When a (100)-oriented surface of Y<sub>4</sub>Ru<sub>3</sub>Ni (space group I4/mmm) (11.9 Å thin film) is calculated with PBEsol, the work function Φ is 3.65 eV.

When Ca<sub>3</sub>Au<sub>3</sub>PSb<sub>2</sub> (space group P-62m) is calculated with PET-OMat-S (machine-learned potential), the elastic modulus C<sub>44</sub> is 17.79 GPa, the frequency of the highest optical mode at Γ in the computed cell is 243.5 cm-1, the ν<sub>VRH</sub> is 0.341, the longitudinal wave velocity of the polycrystalline aggregate is 3.390 km s⁻¹, the isotropic aggregate V<sub>S</sub> is 1.667 km s⁻¹ and the Debye temperature Θ<sub>D</sub> from the average sound velocity is 194.9 K.